| formula | space group | method | calculated density [g/cm3] | energy above the lowest-energy combination of other phases [meV/atom] | cohesive energy per atom [eV per atom] | DOS at E<sub>F</sub> [per eV per atom] |
|---|---|---|---|---|---|---|
| ScTi2CuB5 | Cmcm | r²SCAN | 4.88 | 23 | 6.27 | 0.16 |